DFT results

* orthorhombic Ni9Ge (nickel germanide) (space group No. 47): DFT-r2SCAN (remark: the magnetic order is undecided) largest atomic magnetic moment 0.84 μ_B, μ_0M_s 0.60 T, abs((N_↑ − N_↓)/(N_↑ + N_↓)) at E_F 69 %
* rhombohedral YNiTiS5 (yttrium nickel titanium sulfide) (space group No. 146): r2SCAN+rVV10 (remark: the magnetic order is undecided) largest atomic magnetic moment 0.79 μ_B, μ_0M_s 0.01 T, abs((N_↑ − N_↓)/(N_↑ + N_↓)) at E_F 19 %, E(lowest non-FM order) − E(FM) 0.0 meV per magnetic atom
* FeIr (space group P4/nmm): DFT-r2SCAN largest atomic magnetic moment 3.00 μ_B, μ_0M_s 0.00 T, abs((N_↑ − N_↓)/(N_↑ + N_↓)) at E_F 0.00 %, E(lowest non-FM order) − E(FM) -26 meV per magnetic atom
* GeV4S8 (space group F-43m): r2SCAN+rVV10 (remark: the magnetic order is undecided) largest atomic magnetic moment 1.33 μ_B, μ_0M_s 0.00 T [measured: ordered moment = 0.5 μB (for V, neutron diffraction)]